Computed values

Formula, Space group, System, experimental value, Theory, Remark, Result
GeSi5, No. 13, (001)-plane biaxial strain: +1%, -, MS2, -, "theoretical direct gap Eg,dir 0.837 eV"
TiS2O6, P-3m1, on the lattice of ZrS2O6, -, HSE06+D3(BJ), -, "theoretical direct gap Eg,dir 2.857 eV; median photon energy hν for optical transitions 5.658 eV"
FePSe, No. 14, uniaxial strain ∥ [001]: +0.75%, -, B1WC, -, "theoretical direct gap Eg,dir 1.594 eV"
SrNiS2O, No. 63, -, -, HISS+SOC, doubtful: it relaxed to a cell whose proportions differ from the given one's by over 8%, "theoretical direct gap Eg,dir 1.908 eV"
Cd2Pb3Sn3S8, Pmm2, -, -, r2SCAN0, -, "theoretical direct gap Eg,dir 0.857 eV"
CS2, No. 60, 0.5 GPa, -, HISS, -, "theoretical direct gap Eg,dir 4.248 eV; hole eff. mass (directional harmonic avg.) 1.096 m_e"
Ga4Al3As3Sb4, R3m, -, -, hybrid DFT (HSE06), -, "theoretical direct gap Eg,dir 0.232 eV"
Cs2Hg2Te3, No. 12, "[100], [010] shear strain component = +1.5%", -, HSE03, -, "theoretical direct gap Eg,dir 0.803 eV"
Cs2BaTe2, Ibam, on the lattice of Cs2PbTe2, -, hybrid DFT (HSE06), -, "theoretical direct gap Eg,dir 3.043 eV; hole eff. mass (directional harmonic avg.) 1.081 m_e"
KBe2BO3H2, R32, -, -, HSE06@PBE, -, "theoretical direct gap Eg,dir 6.439 eV"
SiC, No. 156, uniaxial strain ∥ [1-100]: -1%, "unstrained SiC (3C, F-43m): smallest direct gap 6.0 eV (298 K)", hybrid DFT (HSE06), -, "theoretical direct gap Eg,dir 3.876 eV; median photon energy hν for optical transitions 8.933 eV; strain energy per atom 1.643 meV atom⁻¹; applied uniaxial stress (σ > 0 for tension) -5.055 GPa"
C16H4F10N4, No. 2, 2 GPa, -, DSH, -, "theoretical direct gap Eg,dir 4.967 eV"